{"compound": "HfSnSe2Te2", "space_group": "P3m1", "system": "at 1.5 GPa", "method": "r2SCAN+D3(BJ)", "lattice constant a [Å]": 3.873, "lattice constant c [Å]": 25.28, "density [g/cm³]": 7.185, "mean distance to the nearest neighbour [Å]": 2.775, "shortest distance from Hf to its first shell of neighbours [Å]": 2.683, "longest distance from Hf to its first shell of neighbours [Å]": 2.855}
{"compound": "CuPS3", "space_group": "P42/mnm", "system": "at 4 GPa", "method": "r²SCAN", "volume [Å³/atom]": 19}